wurtzite ZnO with Cd on 25% of the cation sites, (0001) film at -2% biaxial strain, one quasi-random Zn36Cd12O48 cell, single domain | r2SCAN+rVV10 | electronic (clamped-ion) part of the piezoelectric coefficient e33: -0.71 C m⁻² | internal-strain contribution to the piezoelectric constant e33: 1.90 C m⁻² | clamped-ion elastic constant C33: 313 GPa